HSE06 hybrid DFT predicts that AgBiSTe (space group R3m) (remark: without LO-TO splitting) has a highest Γ-point phonon frequency of 184 cm^-1.